Simulation summary

RPBE//r2SCAN+rVV10 predicts that dicarbonyl(methylcyclopentadienyl)(nitrosyl)molybdenum adsorbed on clean TiN(100) (1.16 nm² cell) (remark: not checked against measurements) has a molecular adsorption energy, E(surface + molecule) − E(surface) − E(molecule) of -0.40 eV.